First-principles data

compound; space group; functional; hole Fröhlich polaron binding energy [meV]; Fröhlich binding energy for electrons [meV]
trigonal BaZnO2; P3121, #152; DFT-r2SCAN; 284; 97